Crystal	Space group	Functional	Remark	Result
As2Ge2STe4	No. 160	rev-vdW-DF2	-	formation energy per atom -0.08 eV atom⁻¹
PtS8SnZr2	No. 15	GFN1-xTB (tight binding)	doubtful	conduction-band effective mass 0.53 m_e